{"compound": "Li2AlRhO4", "space_group": "C2/m, No. 12", "method": "r2SCAN shifted to the HSE06 gap", "n(0)": 2.04, "electronic contribution to the dielectric constant": 4.15, "refractive index at 589 nm": 2.09, "birefringence in the long-wavelength limit": 0.193, "Δn at 589 nm": 0.218, "Abbe's number": 27}
{"compound": "MgAl2B28", "space_group": "P1", "method": "r2SCAN shifted to the HSE06 gap", "n(0)": 2.97, "electronic contribution to the dielectric constant": 8.80, "refractive index at 589 nm": 3.17, "birefringence in the long-wavelength limit": 0.027, "Δn at 589 nm": 0.039, "absorption threshold for vertical transitions at α = 1 μm⁻¹ [eV]": 1.86}
{"compound": "Ac2ScInO6", "space_group": "P21/c, No. 14", "method": "r2SCAN shifted to the HSE06 gap", "n(0)": 2.03, "electronic contribution to the dielectric constant": 4.13, "refractive index at 589 nm": 2.07, "birefringence in the long-wavelength limit": 0.018, "Δn at 589 nm": 0.020, "Abbe's number": 42}
{"compound": "Sr2CeNpN4", "space_group": "P2/m, No. 10", "method": "r2SCAN shifted to the HSE06 gap", "n(0)": 2.96, "electronic contribution to the dielectric constant": 8.77, "refractive index at 589 nm": 2.49, "birefringence in the long-wavelength limit": 0.362, "Δn at 589 nm": 0.673, "absorption threshold for vertical transitions at α = 1 μm⁻¹ [eV]": 0.97}
{"compound": "C6H18Cl2N2O2Zn", "space_group": "P21, No. 4", "method": "r2SCAN+rVV10 shifted to the HSE06 gap", "n(0)": 1.57, "electronic contribution to the dielectric constant": 2.45, "refractive index at 589 nm": 1.58, "birefringence in the long-wavelength limit": 0.028, "Δn at 589 nm": 0.029, "Abbe's number": 61}
{"compound": "NiVO4", "space_group": "Imma, No. 74", "method": "r2SCAN+U shifted to the HSE06 gap", "n(0)": 2.66, "electronic contribution to the dielectric constant": 7.10, "refractive index at 589 nm": 2.99, "birefringence in the long-wavelength limit": 0.657, "Δn at 589 nm": 0.901, "absorption threshold for vertical transitions at α = 1 μm⁻¹ [eV]": 2.40}
{"compound": "K2Ca4Si8O21", "space_group": "P-1", "method": "r2SCAN shifted to the HSE06 gap", "n(0)": 1.58, "electronic contribution to the dielectric constant": 2.49, "refractive index at 589 nm": 1.59, "birefringence in the long-wavelength limit": 0.010, "Δn at 589 nm": 0.011, "Abbe's number": 72}
{"compound": "AgRuCl6", "space_group": "R-3", "method": "r2SCAN shifted to the HSE06 gap", "n(0)": 3.21, "electronic contribution to the dielectric constant": 10.3, "refractive index at 589 nm": 2.07, "birefringence in the long-wavelength limit": 0.268, "Δn at 589 nm": 0.499, "absorption threshold for vertical transitions at α = 1 μm⁻¹ [eV]": 1.06}
{"compound": "NiP3O9", "space_group": "P-1", "method": "r2SCAN+U shifted to the HSE06 gap", "n(0)": 1.87, "electronic contribution to the dielectric constant": 3.51, "refractive index at 589 nm": 1.31, "birefringence in the long-wavelength limit": 0.475, "Δn at 589 nm": 0.675, "absorption threshold for vertical transitions at α = 1 μm⁻¹ [eV]": 1.45}
{"compound": "LiSn2IBr4", "space_group": "C2/m, No. 12", "method": "r2SCAN+rVV10 shifted to the HSE06 gap", "n(0)": 2.47, "electronic contribution to the dielectric constant": 6.11, "refractive index at 589 nm": 2.69, "birefringence in the long-wavelength limit": 0.310, "Δn at 589 nm": 0.449, "Abbe's number": 8.1}
{"compound": "ZnCoF6", "space_group": "P-31c, No. 163", "method": "r2SCAN+U shifted to the HSE06 gap", "n(0)": 1.85, "electronic contribution to the dielectric constant": 3.41, "refractive index at 589 nm": 1.93, "birefringence in the long-wavelength limit": 0.030, "Δn at 589 nm": 0.039, "Abbe's number": 14}
{"compound": "MgTi2O4", "space_group": "P1", "method": "r2SCAN+U shifted to the HSE06 gap", "n(0)": 2.15, "electronic contribution to the dielectric constant": 4.63, "refractive index at 589 nm": 2.50, "birefringence in the long-wavelength limit": 0.140, "Δn at 589 nm": 0.354, "absorption threshold for vertical transitions at α = 1 μm⁻¹ [eV]": 2.18}
{"compound": "C16H14O4S", "space_group": "P-1, No. 2", "method": "r2SCAN+rVV10 shifted to the HSE06 gap", "n(0)": 1.75, "electronic contribution to the dielectric constant": 3.05, "refractive index at 589 nm": 1.79, "birefringence in the long-wavelength limit": 0.279, "Δn at 589 nm": 0.320, "Abbe's number": 21}
{"compound": "RaTe2", "space_group": "I4/mcm, No. 140", "method": "r2SCAN+rVV10 shifted to the HSE06 gap", "n(0)": 2.64, "electronic contribution to the dielectric constant": 6.94, "refractive index at 589 nm": 3.10, "birefringence in the long-wavelength limit": 0.465, "Δn at 589 nm": 0.738, "absorption threshold for vertical transitions at α = 1 μm⁻¹ [eV]": 1.98}
{"compound": "CmFeAsO", "space_group": "P4/nmm, No. 129", "method": "r2SCAN shifted to the HSE06 gap", "n(0)": 3.41, "electronic contribution to the dielectric constant": 11.6, "refractive index at 589 nm": 4.43, "birefringence in the long-wavelength limit": 0.739, "Δn at 589 nm": 1.756, "absorption threshold for vertical transitions at α = 1 μm⁻¹ [eV]": 1.09}
{"compound": "NaSr3FeO6", "space_group": "R-3c, No. 167", "method": "r2SCAN+U shifted to the HSE06 gap", "n(0)": 2.20, "electronic contribution to the dielectric constant": 4.82, "refractive index at 589 nm": 2.41, "birefringence in the long-wavelength limit": 0.014, "Δn at 589 nm": 0.009, "absorption threshold for vertical transitions at α = 1 μm⁻¹ [eV]": 2.74}
{"compound": "V4O7F5", "space_group": "P1, No. 1", "method": "r2SCAN+U shifted to the HSE06 gap", "n(0)": 2.14, "electronic contribution to the dielectric constant": 4.60, "refractive index at 589 nm": 2.31, "birefringence in the long-wavelength limit": 0.195, "Δn at 589 nm": 0.290, "absorption threshold for vertical transitions at α = 1 μm⁻¹ [eV]": 2.49}
{"compound": "Ba3ThZr2O9", "space_group": "P-3m1, No. 164", "method": "r2SCAN shifted to the HSE06 gap", "n(0)": 2.00, "electronic contribution to the dielectric constant": 3.99, "refractive index at 589 nm": 2.04, "birefringence in the long-wavelength limit": 0.003, "Δn at 589 nm": 0.003, "Abbe's number": 38}
{"compound": "Li4Lu2O5", "space_group": "Cmmm, No. 65", "method": "r2SCAN shifted to the HSE06 gap", "n(0)": 1.79, "electronic contribution to the dielectric constant": 3.21, "refractive index at 589 nm": 1.82, "birefringence in the long-wavelength limit": 0.006, "Δn at 589 nm": 0.008, "Abbe's number": 42}
{"compound": "Cs7NbIn3As5", "space_group": "P-1, No. 2", "method": "r2SCAN+rVV10 shifted to the HSE06 gap", "n(0)": 2.70, "electronic contribution to the dielectric constant": 7.27, "refractive index at 589 nm": 3.29, "birefringence in the long-wavelength limit": 0.218, "Δn at 589 nm": 0.723, "absorption threshold for vertical transitions at α = 1 μm⁻¹ [eV]": 1.73}
{"compound": "CsNaZrSe3", "space_group": "Cmcm, No. 63", "method": "r2SCAN+rVV10 shifted to the HSE06 gap", "n(0)": 2.26, "electronic contribution to the dielectric constant": 5.11, "refractive index at 589 nm": 2.49, "birefringence in the long-wavelength limit": 0.163, "Δn at 589 nm": 0.325, "absorption threshold for vertical transitions at α = 1 μm⁻¹ [eV]": 2.42}
{"compound": "PbTmInBr6", "space_group": "P-31c, No. 163", "method": "r2SCAN+rVV10 shifted to the HSE06 gap", "n(0)": 2.04, "electronic contribution to the dielectric constant": 4.18, "refractive index at 589 nm": 2.14, "birefringence in the long-wavelength limit": 0.049, "Δn at 589 nm": 0.055, "Abbe's number": 15}
{"compound": "KTlUO4", "space_group": "I4mm", "method": "r2SCAN shifted to the HSE06 gap", "n(0)": 2.02, "electronic contribution to the dielectric constant": 4.08, "refractive index at 589 nm": 2.08, "birefringence in the long-wavelength limit": 0.047, "Δn at 589 nm": 0.034, "Abbe's number": 24}
{"compound": "Ba4TeSe2S", "space_group": "Imma, No. 74", "method": "r2SCAN+rVV10 shifted to the HSE06 gap", "n(0)": 2.22, "electronic contribution to the dielectric constant": 4.92, "refractive index at 589 nm": 2.37, "birefringence in the long-wavelength limit": 0.003, "Δn at 589 nm": 0.009, "absorption threshold for vertical transitions at α = 1 μm⁻¹ [eV]": 2.86}
{"compound": "LiAg2VSe4", "space_group": "I-42m, No. 121", "method": "r2SCAN+rVV10 shifted to the HSE06 gap", "n(0)": 3.10, "electronic contribution to the dielectric constant": 9.59, "refractive index at 589 nm": 3.90, "birefringence in the long-wavelength limit": 0.223, "Δn at 589 nm": 0.620, "absorption threshold for vertical transitions at α = 1 μm⁻¹ [eV]": 1.36}
{"compound": "NaMg3AlMo5O20", "space_group": "P-1, No. 2", "method": "r2SCAN shifted to the HSE06 gap", "n(0)": 1.92, "electronic contribution to the dielectric constant": 3.70, "refractive index at 589 nm": 1.97, "birefringence in the long-wavelength limit": 0.029, "Δn at 589 nm": 0.032, "Abbe's number": 30}
{"compound": "K2MnSi4O10", "space_group": "P-1, No. 2", "method": "r2SCAN+U shifted to the HSE06 gap", "n(0)": 1.55, "electronic contribution to the dielectric constant": 2.40, "refractive index at 589 nm": 1.56, "birefringence in the long-wavelength limit": 0.009, "Δn at 589 nm": 0.009, "Abbe's number": 67}
{"compound": "CPONCl2", "space_group": "P21/c, No. 14", "method": "r2SCAN+rVV10 shifted to the HSE06 gap", "n(0)": 1.80, "electronic contribution to the dielectric constant": 3.24, "refractive index at 589 nm": 1.84, "birefringence in the long-wavelength limit": 0.278, "Δn at 589 nm": 0.301, "Abbe's number": 28}
{"compound": "Au2F5", "space_group": "P-1, No. 2", "method": "r2SCAN shifted to the HSE06 gap", "n(0)": 2.19, "electronic contribution to the dielectric constant": 4.79, "refractive index at 589 nm": 2.63, "birefringence in the long-wavelength limit": 0.571, "Δn at 589 nm": 0.926, "absorption threshold for vertical transitions at α = 1 μm⁻¹ [eV]": 1.78}
{"compound": "C7H5CuN3O2", "space_group": "Pnma, No. 62", "method": "r2SCAN+rVV10 shifted to the HSE06 gap", "n(0)": 1.82, "electronic contribution to the dielectric constant": 3.30, "refractive index at 589 nm": 1.86, "birefringence in the long-wavelength limit": 0.059, "Δn at 589 nm": 0.065, "Abbe's number": 24}
{"compound": "Sr2CoO4", "space_group": "Cmce, No. 64", "method": "r2SCAN+U shifted to the HSE06 gap", "n(0)": 2.59, "electronic contribution to the dielectric constant": 6.70, "refractive index at 589 nm": 4.14, "birefringence in the long-wavelength limit": 0.246, "Δn at 589 nm": 1.925, "absorption threshold for vertical transitions at α = 1 μm⁻¹ [eV]": 1.96}
{"compound": "Li4GdOsO6", "space_group": "C2, No. 5", "method": "r2SCAN shifted to the HSE06 gap", "n(0)": 2.05, "electronic contribution to the dielectric constant": 4.19, "refractive index at 589 nm": 2.12, "birefringence in the long-wavelength limit": 0.086, "Δn at 589 nm": 0.086, "Abbe's number": 17}